Simulation summary

We ran PBEsol on skutterudite iridium triantimonide (+1.6% uniaxial strain along [111]) and found that its E_strain is 2.836 meV/atom and its σ (uniaxial, tension positive) is 2.299 GPa.
We ran SevenNet-0 (machine-learned potential) on HfWN (No. 157) (+0.8% biaxial strain in the (11-20) plane) and found that its E_strain is 1.711 meV/atom and its direction-averaged in-plane stress σip (positive for tension) is 2.476 GPa.
We ran GFN1-xTB (tight binding) on In6SbAs5 (No. 156) (-3% uniaxial strain along [0001]) and found that its E_strain is 3.958 meV/atom and its σ (uniaxial, tension positive) is -1.386 GPa.
When NiAs-type barium monoxide (No. 194) (-0.5% biaxial strain in the (0001) plane) is calculated with PBE+SOC, the E_strain is 0.528 meV/atom and the direction-averaged in-plane stress σip (positive for tension) is -0.820 GPa.
We ran PBE+D3(BJ) on CdI2-type tin(IV) selenide (-3% uniaxial strain along [1-100]) and found that its E_strain is 6.709 meV/atom and its σ (uniaxial, tension positive) is -2.802 GPa.
We ran r2SCAN on InAl3As4 (Amm2) (-1.5% biaxial strain in the (010) plane) and found that its E_strain is 4.983 meV/atom and its direction-averaged in-plane stress σip (positive for tension) is -2.237 GPa.
When ordered Sc0.5Ga0.5N (No. 115) (+3% uniaxial strain along [100]) is calculated with revPBE, the E_strain is 6.288 meV/atom and the σ (uniaxial, tension positive) is 4.836 GPa.
We ran PBE on Li4Au3Cu3Ge2 (No. 8) (+2.4% biaxial strain in the (010) plane) (remark: doubtful) and found that its E_strain is 7.008 meV/atom.